First-principles data

Formula & Symmetry & Case & Theory & Remark & Result \\
\hline
tetragonal InGaAl2P4 (indium gallium aluminum phosphide) & #111 & +2.4% uniaxial strain along [001], other dimensions held & HSE06 & - & computed direct band gap 2.257 eV; elastic strain energy 5.433 meV atom⁻¹; applied uniaxial stress (σ > 0 for tension) 2.988 GPa \\
trigonal RbMgSbCl6 & #149 & - & HSE06 & - & formation enthalpy -1.53 eV atom⁻¹ \\
V8Ir & I4/mmm & - & MACE-MPA-0 (machine-learned potential) & - & polycrystalline shear modulus in the Voigt-Reuss-Hill approximation 66.04 GPa; E_VRH 179.5 GPa; elastic constant C11 330.7 GPa; elastic constant C12 155.0 GPa; elastic constant C13 159.1 GPa; elastic constant C33 305.0 GPa \\
tetragonal Rb2CdBr4 (rubidium cadmium bromide) & #139 & on the lattice of Rb2CrBr4 & PBEsol & - & wavenumber of the lowest-lying optical phonon at the Brillouin zone centre (negative if imaginary) 28.66 cm⁻¹ \\
Ni3SnN & Pm-3m & +3% biaxial strain in the (111) plane, other dimensions held & r2SCAN & without LO-TO splitting & highest optical phonon frequency at Γ 436 cm⁻¹ \\
La2PTe & R-3m & - & SG4 & - & formation enthalpy -1.66 eV atom⁻¹ \\
trigonal Ga2AlN2P & #156 & -1% biaxial strain in the (11-20) plane & LAK & - & near-Fermi-level density of states (DOS, window half-width ≈ 0.2 eV) 0.041 states/eV per atom \\
trigonal K2PdC2 (potassium palladium carbide) & #164 & - & PET-MAD-S 1.6+D3(BJ) (machine-learned potential) & - & atomic volume 23.2 Å³ per atom \\